Simulation summary

## Al3Cu2 [P-3m1], aluminum-site zirconium (6-fold site), 1 in 27
OFR2 results
density of electronic states g(E) within roughly 0.4 eV on either side of the Fermi level: 0.321 states/eV per atom

## Ga3NiSr [I4mm], neutral vacant gallium site (5-fold site), 25-atom cell
DFT (r2SCAN) results
density of electronic states g(E) within roughly 0.4 eV on either side of the Fermi level: 0.498 states/eV per atom

## Sc5Sb4Bi [Immm]
DFT (r2SCAN) results
density of electronic states g(E) within roughly 0.4 eV on either side of the Fermi level: 0.170 states/eV per atom

## GaPt2Ca2 [P-1], gallium-site lithium, 1 in 6
hybrid DFT (HSE06) results
density of electronic states g(E) within roughly 0.4 eV on either side of the Fermi level: 0.305 states/eV per atom